Computed values

Crystal & Symmetry & System & Theory & Electronic density of states near the Fermi level (within about 0.2 eV) [states/eV per atom] \\
\hline
tetragonal intermetallic RuCu$_{8}$ & I4/mmm, tetragonal & constrained to the RuNi$_{8}$ lattice & HLE17 & 0.498 \\